Simulation summary

DFT-PBEsol predicts that the (10-10) surface of Ti4In3 in P63/m (13.8 Å film) has a DOS within ~0.2 eV of EF of 1.292 states/eV per atom.
DFT-r2SCAN gives tetragonal BaSrRu2O6 in I-42m a DOS within ~0.2 eV of EF of 0.250 states/eV per atom, a spin polarization around the Fermi energy of -75.85 % and a highest spin magnetic moment among all atomic sites of 1.256 μ_B.
DFT-r2SCAN predicts that the (110) surface of ScIrCoSn in F-43m (4.4 Å film) (remark: doubtful) has a DOS within ~0.2 eV of EF of 0.543 states/eV per atom.
LDA (VWN) gives cubic Mg2NiCu in Fm-3m a DOS within ~0.2 eV of EF of 0.418 states/eV per atom and an average electron speed at the Fermi level of 7.945 10⁵ m/s.